compound & space group & system & functional & remark & result \\
\hline
HfZr2Ti2N5 & I4mm & (110) surface, 4.4 Å film & DFT-PBEsol & - & density of states within about 0.2 eV of the Fermi level 0.522 states/eV per atom \\
VMnFeAl & F-43m & (110) surface, 4.0 Å film & DFT-PBEsol & doubtful & density of states within about 0.2 eV of the Fermi level 0.863 states/eV per atom; spin polarisation near the Fermi level -41.42 %; largest spin moment on one atom 2.268 μB \\
MnAgZn intermetallic & P4/nmm & (100) slab, d_slab = 6.9 Å & DFT (LDA) & doubtful & density of states within about 0.2 eV of the Fermi level 0.602 states/eV per atom; spin polarisation near the Fermi level -5.42 %; largest spin moment on one atom 3.248 μB \\
Ti2W2CN & I-4m2 & (100) slab, d_slab = 4.2 Å & DFT-PBEsol & - & density of states within about 0.2 eV of the Fermi level 0.764 states/eV per atom \\